oxidation of the Ge–Si bond in Ge(OSiH3)2(SiH3)-SiH3 (a cluster model of native-oxide-covered SiGe) by aqueous H2O2, 3 more waters included explicitly, 1 mol dm⁻³ etchant, oxidation proceeds stepwise | PBE0-D3(BJ)/SMD//B3LYP-D4 (remark: this method missed its lab check) | Gibbs energy of the first intermediate relative to the separated reactants (with the bond whole, 25 °C): 75.4 kJ/mol | Gibbs energy of the second intermediate relative to the separated reactants (with the bond broken and nothing in its place, 25 °C): 61.1 kJ/mol | Gibbs energy of the third transition state relative to the separated reactants (Ge-O forms, O-O breaks and 2 H transfers, 25 °C): 88.1 kJ/mol
reaction of F⁻ with SiF3-CH2F in water that breaks the Si-C bond (cluster model of an as-made or post-plasma low-k film), microsolvated by 3 extra waters, 1 mol/L etchant, associative route | r2SCAN-D4/SMD//B3LYP-D4 (remark: this method missed its lab check) | Gibbs energy of the first intermediate relative to the separated reactants (adduct, 25 °C): -36.6 kJ/mol | Gibbs energy of the second transition state relative to the separated reactants (Si-O forms, 25 °C): -17.2 kJ/mol | Gibbs energy of the second intermediate relative to the separated reactants (adduct, 25 °C): -25.8 kJ/mol | Gibbs energy of the third transition state relative to the separated reactants (Si-C breaks and H transfer, 25 °C): 69.4 kJ/mol | Gibbs energy of the product complex relative to the separated reactants (25 °C): -143.7 kJ/mol